Calculated properties

an O vacancy near the interface of nitrided SiO2 on 4H-SiC(11-20), 3.4 Å into the amorphous SiO2 from interface 1, at a site bonded to 2 Si / HSE (remark: one site in one model; one charge is only metastable; this method missed its lab check; includes rebonding) / E_vert(+1 → 0) − EV in 4H-SiC 1.37 eV / Franck-Condon shift in the final state of the +1 → 0 charge transition 2.28 eV / configuration coordinate displacement ΔQ for the +1/0 transition 3.9 amu^½ Å